Al5InN6 (space group P3m1), substitutional C on the N site (site 2 of 6), 16.7% C / r2SCAN+D3(BJ) / calculated gap between filled and empty levels: 0.000 eV
Lu2O4Zn (space group C2/m), substitutional Cd on the Zn site, 1 in 4 / PBE0-1/3 / calculated widest gap near the Fermi level: 5.527 eV / calculated gap between filled and empty levels: 5.527 eV